First-principles data

* ordered Ta0.25Nb0.75N (space group Cmm2, no. 35): DFT-PBEsol compression modulus 344 GPa
* ZnVZr (space group P4/nmm, no. 129), at 2.5 GPa: DFT (LDA) average DOS within approximately ±0.2 eV of the Fermi level 0.905 states/eV per atom
* ordered Sn0.5Si0.5O2 (space group Cmmm, no. 65), at 5 GPa: DD-r²SCANH calculated direct band gap 5.662 eV
* L21 Co2MnGe, +0.8% uniaxial strain along [111]: DFT-r2SCAN total magnetic moment per atom 1.3 μB/atom; vs measured: unstrained Co2MnGe (Heusler, Fm-3m): saturation moment per atom 1.23 μB
* Mn2YbSb2 (space group P-3m1, no. 164): MACE-MPA-0 (machine-learned potential) (remark: not the ground state) lowest Γ-point phonon frequency excluding acoustic modes (imaginary reported as negative) 59.29 cm⁻¹
* Ga2Pd2ScY (space group P-3m1, no. 164): DFT-PBEsol (remark: without LO-TO splitting) ω_max(Γ) 231 cm⁻¹
* ZnMgCa4O6 (space group C2/m, no. 12): r²SCAN+D3(BJ) (remark: doubtful) hole eff. mass (directional harmonic avg.) 1.550 mₑ
* PtV4 (space group C2/m, no. 12): r²SCAN+rVV10 heat of formation -0.3 eV/atom
* CuKCl2 (space group I-42d, no. 122), -0.75% biaxial strain in the (001) plane: DFT-r2SCAN strain energy 0.473 meV/atom, average of the two in-plane principal stresses (tension taken as positive) -0.419 GPa
* Hf2SiO (space group P63/mmc, no. 194), +1.5% biaxial strain in the (0001) plane, other dimensions held: DFT-PBEsol average DOS within approximately ±0.2 eV of the Fermi level 0.310 states/eV per atom, strain energy 7.302 meV/atom, average of the two in-plane principal stresses (tension taken as positive) 5.209 GPa
* Pt5S3Se5Te2 (space group P3m1): rVV10 average DOS within approximately ±0.4 eV of the Fermi level 0.318 states/eV per atom
* Al3GaInN5 (space group R3m, no. 160): DFT-PBEsol S-wave velocity of the polycrystalline material 4.415 km s⁻¹, Debye temperature from elastic constants 646.7 K